Simulation summary

Within ωB97X-D3(BJ), the gas-phase oxidative addition of SiH4 to Ir(CH2CHCH2)(CO)2 to form IrH(CH2CHCH2)(SiH3)(CO)2 is found to have a ΔS_r(T = 298 K, P = 1 bar) of -142.8 J/(mol K) and a ZPE contribution to the enthalpy of reaction of 10.3 kJ mol⁻¹.

Within RPBE on rescaled r2SCAN geometries, one additional S atom incorporated in an amorphous WSi2 matrix (in one cell, at the highest saddle of the easiest endless path, with nearby atoms Si 2.17, W 2.36, W 2.37, Si 2.45, W 2.78 Å away, without zero-point energy) (remark: not checked against measurements; for H in metallic glasses such barriers are mostly above the measured ones; a learned potential made the glass) is found to have an activation energy for permeation per atom relative to triplet S2 gas of 2.78 eV.

Within HSE06 ΔSCF on r2SCAN geometries, a Zn atom (neighbours O at 1.98, 1.98 and 2.05 Å; H at 1.74 Å; nearest metal Zn at 2.89 Å; 1.74 Å from the defect) at an O vacancy holding one H (charge -1; as H on metal; the missing O was bonded to 1 In and 3 Zn; nearest metals Zn at 1.9 Å, Zn at 2.0 Å, Zn at 2.1 Å, In at 2.6 Å and Zn at 3.1 Å) in amorphous ternary oxide containing indium and zinc in a mole ratio of 1 to 5 (remark: not checked against measurements; a learned potential made the glass; metals trap two of the electrons, and in HSE06 such forms are almost never as stable as charge +1; without the cell's charged background, about 0.2 eV higher per unit of positive charge) is found to have a Zn 2p core-level shift (CLS) from the mean Zn binding energy in the pristine film of 0.37 eV.

The carbon–carbon complex (C_S–C_S) in 2H-WS2 (P6_3/mmc, no. 194) (2H polytype, at the measured lattice, charge -1, D3h symmetry, atom: the other of the defect's two C, with 1 C and 3 W as neighbours) was studied in DFT (r2SCAN), where its highest local vibrational mode (LVM) frequency with only this atom allowed to move equals 698 cm^-1, its middle principal Einstein frequency of the atom with the rest of the lattice held fixed equals 694 cm^-1 and its Einstein wavenumber along the softest principal axis (all other atoms fixed) equals 589 cm^-1.

Within hybrid DFT (HSE06), the germanium–vacancy complex (Ge_Al–V_N) in w-AlN (charge -1, spin 1/2, about Cs symmetry, nucleus: Al with 4 N at 1.89 to 1.90 Å, 3.27 Å from the atom with the most spin, mean of 2 alike) (remark: this charge is never the stable one; the isotropic part lacks core polarization) is found to have a ²⁷Al Fermi contact coupling A_iso of 17.5 MHz and a b(²⁷Al) = (A_∥ − A_iso)/2 of 1.17 MHz.

Within optB88-vdW//rev-vdW-DF2, Mo((CH3)3CN)2(N(CH3)2)2* dissociating to Mo((CH3)3CN)2(CH3NCH2)(N(CH3)2)* + H* on Mo(110) with θ(Al) = 14.3 nm⁻² (slab area 1.75 × 10⁻¹⁴ cm² per cell) (remark: the same calculation in rev-vdW-DF2 missed its lab check on clean surfaces' barriers) is found to have a reaction barrier measured from the adsorbed reactant of 1.21 eV, an apparent activation energy relative to the gas-phase reactant of -1.00 eV and a transition-state energy relative to that on the clean surface, both referenced to the gas phase of 3.19 eV.

Within transition-state theory on RPBE, a single Ag adatom at a close-packed step of fcc Co(100) (remark: the same calculation in r2SCAN+rVV10 missed its lab check on barriers) is found to have a hopping rate per path along the step edge, at its foot, at 25 °C of 1e+10 s⁻¹ and a hopping rate per path along the step edge, at its foot, at 100 °C of 2.9e+10 s⁻¹.

The magnesium–niobium complex (Mg_Hf–Nb_Hf) in monoclinic HfO2 (P2_1/c, no. 14) (charge -2, spin 1/2, about C1 symmetry, nucleus: O with 3 Hf at 2.15 to 2.25 Å and 1 Nb at 2.18 Å, 2.18 Å from the atom with the most spin) was studied in r2SCAN on HSE06 geometries (remark: in a test radical the isotropic part was over 25% off the all-electron value), where its Fermi contact hyperfine coupling a_iso of ¹⁷O equals -1.80 MHz and its A_dip(¹⁷O) (A∥ = A_iso + 2A_dip) equals -3.91 MHz.

Within RPBE on r2SCAN geometries, vacancy-mediated silicon diffusion in Ru2Al3 (I4/mmm, no. 139) (replacing aluminum, with an aluminum-site vacancy as its partner) (remark: not checked against measurements) is found to have a vacancy–solute binding energy, positive for attraction of 0.14 eV.

The band of the rock of NH2 bonded to Si (mixed with the motion of the slab's own bonds; Si-N stretch of NH2 bonded to Si; the higher in wavenumber of 2 such; 5 modes per cell) at the reacting site before the step N-MoF5* + N2H4 → N-MoF4(NHNH2)* + HF (earlier: MoF6 binds at N-H and loses F as HF; one surface proton had also moved) on (0001)-oriented β-Si3N4 with 6.0 NH2 and 6.0 NH surface species per nm² (computational cell 1.5 nm² in area) was studied in DFT (PBEsol) (remark: such values missed their lab check in r2SCAN+rVV10), where its ω_harm (intensity-weighted mean) equals 857 cm^-1.

A Cl atom (bonded to Mo, and to Zr of the surface; Cl-Mo 2.70 Å, Cl-surface Zr 2.56 Å) of intact adsorbed MoOCl4 on clean monoclinic ZrO2(-111) slab (surface concentration Γ = 0.75 nm⁻²) was studied in PBEsol ΔSCF on r2SCAN+rVV10 geometries (remark: its lab check passed, but had no case like this; partly dissociated, with a bond stretched by over 18%), where its Cl 2p3/2 binding energy (referenced to the vacuum level of the adsorbate-free surface, calibrated to one measured line) equals 203.29 eV.

Within DFT (PBEsol), the band of the symmetric Mo-O stretch of O bonded to Mo and Rh (one mode per cell) at the reacting site after the step MoO2Cl2 → MoO2Cl* + Cl* on uncovered (111) face of rhodium (computational cell 1.0 nm² in area) (remark: not checked against measurements; the product may have lower forms) is found to have an IR intensity per cell from the dynamic dipole normal to the surface of 0.9 km/mol.